Calculated properties

LiAc2Ru in Fm-3m / r²SCAN / crystal density 8.61 g/cm^3 / formation energy ΔEcp relative to the most competing phases 144 meV per atom / E_coh 3.74 eV atom⁻¹ / density of states at the Fermi energy 0.67 per eV per atom
TlCdGaS4 in I-4 / r2SCAN+rVV10 / crystal density 4.93 g/cm^3 / formation energy ΔEcp relative to the most competing phases 69 meV per atom / E_coh 3.31 eV atom⁻¹
NaBaPt in P63/mmc / GGA-PBE / crystal density 6.75 g/cm^3 / formation energy ΔEcp relative to the most competing phases 174 meV per atom / E_coh 3.19 eV atom⁻¹ / density of states at the Fermi energy 0.77 per eV per atom
BaRh2 in P4332 / r²SCAN / crystal density 7.56 g/cm^3 / formation energy ΔEcp relative to the most competing phases -27 meV per atom / E_coh 4.49 eV atom⁻¹ / density of states at the Fermi energy 0.72 per eV per atom
BaNiP in Pnma / r²SCAN / crystal density 5.48 g/cm^3 / E_coh 4.31 eV atom⁻¹ / density of states at the Fermi energy 0.559 per eV per atom
Y2Si4CN6 in P63 / r²SCAN / crystal density 4.19 g/cm^3 / formation energy ΔEcp relative to the most competing phases 35 meV per atom / E_coh 6.24 eV atom⁻¹; vs experimental value: Y2Si4CN6 (P21/c): density 4.23 g/cm³ (X-ray density)
NiOsIr2 in I-4m2 / r²SCAN / crystal density 19.69 g/cm^3 / formation energy ΔEcp relative to the most competing phases 112 meV per atom / E_coh 6.66 eV atom⁻¹ / density of states at the Fermi energy 1.08 per eV per atom
LiCuTa2O6 in R3 / r²SCAN / crystal density 8.14 g/cm^3 / formation energy ΔEcp relative to the most competing phases 52 meV per atom / E_coh 6.43 eV atom⁻¹
HoNiCuSi2 in P4/nmm / r²SCAN / crystal density 7.62 g/cm^3 / formation energy ΔEcp relative to the most competing phases -3 meV per atom / density of states at the Fermi energy 0.37 per eV per atom
Al3BO6 in Pmn21 / r²SCAN / crystal density 3.73 g/cm^3 / formation energy ΔEcp relative to the most competing phases 62 meV per atom / E_coh 6.48 eV atom⁻¹
Rb3LuBr6 in P21/c / r2SCAN+rVV10 / crystal density 4.07 g/cm^3 / formation energy ΔEcp relative to the most competing phases 23 meV per atom / E_coh 3.65 eV atom⁻¹
AgSnSb2Te5 in P3m1 / r2SCAN+rVV10 / crystal density 6.84 g/cm^3 / E_coh 2.84 eV atom⁻¹ / density of states at the Fermi energy 0.484 per eV per atom
Sr3SnS in Pnma / r²SCAN / crystal density 3.86 g/cm^3 / formation energy ΔEcp relative to the most competing phases 49 meV per atom / E_coh 3.71 eV atom⁻¹
Ru2Ir2B in P63/mmc / r²SCAN / crystal density 15.98 g/cm^3 / formation energy ΔEcp relative to the most competing phases 53 meV per atom / E_coh 6.72 eV atom⁻¹ / density of states at the Fermi energy 0.77 per eV per atom
Pt3BBi in P4mm / GGA-PBE / crystal density 16.15 g/cm^3 / formation energy ΔEcp relative to the most competing phases 90 meV per atom / E_coh 5.25 eV atom⁻¹ / density of states at the Fermi energy 0.25 per eV per atom
PrAlH6 in R-3m / r²SCAN / crystal density 3.84 g/cm^3 / formation energy ΔEcp relative to the most competing phases -19 meV per atom
LiYGa4 in P-6m2 / GGA-PBE / crystal density 5.51 g/cm^3 / formation energy ΔEcp relative to the most competing phases -37 meV per atom / E_coh 3.22 eV atom⁻¹ / density of states at the Fermi energy 0.09 per eV per atom
TiPt3 in Pmmn / r²SCAN / crystal density 17.40 g/cm^3 / formation energy ΔEcp relative to the most competing phases 42 meV per atom / E_coh 6.31 eV atom⁻¹ / density of states at the Fermi energy 0.38 per eV per atom
TaWSi4 in P6222 / r²SCAN / crystal density 9.53 g/cm^3 / formation energy ΔEcp relative to the most competing phases 40 meV per atom / E_coh 6.11 eV atom⁻¹ / density of states at the Fermi energy 0.20 per eV per atom
Cu2ScInO4 in P2/m / r²SCAN / crystal density 5.50 g/cm^3 / formation energy ΔEcp relative to the most competing phases 37 meV per atom / E_coh 5.14 eV atom⁻¹
BaIrP in P4/nmm / r²SCAN / crystal density 7.42 g/cm^3 / E_coh 5.11 eV atom⁻¹ / density of states at the Fermi energy 0.302 per eV per atom
HfSi2 in Fddd / r²SCAN / crystal density 8.12 g/cm^3 / E_coh 5.72 eV atom⁻¹ / density of states at the Fermi energy 0.289 per eV per atom; vs experimental value: HfSi2 (Cmcm): density 8.04 g/cm³
Rh3CuSn2 in Cmmm / GGA-PBEsol / crystal density 11.14 g/cm^3 / density of states at the Fermi energy 0.34 per eV per atom
DyMgCo3Ni in R3m / r²SCAN / crystal density 8.22 g/cm^3 / formation energy ΔEcp relative to the most competing phases 4 meV per atom / density of states at the Fermi energy 0.78 per eV per atom